DFT results

orthorhombic BaPaUO6 (barium protactinium uranium oxide) (No. 19) | r2SCAN+U | theoretical smallest valence-to-conduction band separation at the same k-point 2.41 eV
tetragonal Li5MnN4 (lithium manganese nitride) (No. 121) | HSE06 | theoretical smallest valence-to-conduction band separation at the same k-point 1.91 eV